Computed values

PBEsol run on monoclinic Ba2Er2O5 (C2/m) finished: formation enthalpy = -3.0 eV per atom
r2SCAN run on In2GaTe3 (P-3m1) finished: formation enthalpy = -0.3 eV per atom
r2SCAN run on monoclinic Ag2CdTe4Th (P2/m) finished: formation enthalpy = -0.6 eV per atom
SevenNet-l3i5+D3(BJ) (machine-learned potential) run on monoclinic F2O6SeTeTl2 (Pm) finished: formation enthalpy = -1.1 eV per atom
PBEsol run on orthorhombic Ir3Nb2Pt3 (Fmmm) finished: formation enthalpy = -0.6 eV per atom
r2SCAN run on tetragonal CsI3Sn (I4/mcm) finished: formation enthalpy = -1.2 eV per atom
WC run on orthorhombic Au2Rb2S3Se (Amm2) finished: formation enthalpy = -0.6 eV per atom
PBEsol run on monoclinic ClFO6Sc2Te2 (Pm) (remark: doubtful: two programs disagree under PBEsol) finished: formation enthalpy = -2.2 eV per atom
r2SCAN run on rhombohedral GaNTi2 (R-3m) finished: formation enthalpy = -1.3 eV per atom
PBEsol run on pyrite-type MgTe2 (Pa-3) finished: formation enthalpy = -0.6 eV per atom
r2SCAN+SOC run on monoclinic Cs2Te5 (C2/m) (remark: doubtful: it includes the strain energy of another functional's geometry) finished: formation enthalpy = -0.7 eV per atom
r2SCAN+rVV10 run on rhombohedral Ca2LaNbO6 (R3) finished: formation enthalpy = -3.4 eV per atom
optB88-vdW run on tetragonal Au2Ga2Y (I4/mmm) finished: formation enthalpy = -0.6 eV per atom
PBEsol run on tetragonal AlKSe2 (I-42d) finished: formation enthalpy = -1.1 eV per atom
vdW-DF-cx run on orthorhombic GaInTiZn (Pmmm) finished: formation enthalpy = -0.3 eV per atom
PET-OMAD-S (machine-learned potential) run on orthorhombic As2B5N3 (Amm2) finished: formation enthalpy = -0.4 eV per atom
r2SCAN+SOC run on tetragonal La2RuSe (P4/mmm) finished: formation enthalpy = -1.1 eV per atom
PBEsol run on GaAl3P3As (Pm) finished: formation enthalpy = -0.5 eV per atom
LDA run on MgZr2Sn (P4/mmm) finished: formation enthalpy = -0.4 eV per atom
r2SCAN run on Sr2InNbO6 (Fm-3m) finished: formation enthalpy = -2.9 eV per atom
AM05 run on trigonal Co5IrNi3 (P31m) finished: formation enthalpy = 0.0 eV per atom
PET-OMat-S (machine-learned potential) run on hexagonal GaNi6Ta (P-6m2) finished: formation enthalpy = -0.3 eV per atom
SevenNet-0 (machine-learned potential) run on orthorhombic Mg2Se2SiTe2 (Fmm2) (remark: doubtful: it relaxed to a cell whose proportions differ from the given one's by over 8%) finished: formation enthalpy = -0.7 eV per atom
PBEsol run on tetragonal AgAu5Zn2 (I4/mmm) finished: formation enthalpy = -0.1 eV per atom
WC run on cubic YZn2Zr (Fm-3m) finished: formation enthalpy = -0.2 eV per atom
TM run on tetragonal Ag2BaTe2 (I4/mmm) finished: formation enthalpy = -0.8 eV per atom
WC run on TiAlC (P4/nmm) (remark: doubtful: it includes the strain energy of another functional's geometry) finished: formation enthalpy = -0.5 eV per atom
MS2 run on hexagonal AuNTi3 (P6_3/mmc) finished: formation enthalpy = -1.0 eV per atom
AM05 run on orthorhombic AsMo2P (Pmc2_1) finished: formation enthalpy = -0.5 eV per atom
r2SCAN run on TiTaNbC3 (P4mm) finished: formation enthalpy = -0.9 eV per atom
PET-OMAD-S (machine-learned potential) run on MgZn2Hg3S5Se (Cm) finished: formation enthalpy = -0.6 eV per atom
rVV10 run on TaNbNi (Cmmm) finished: formation enthalpy = -0.1 eV per atom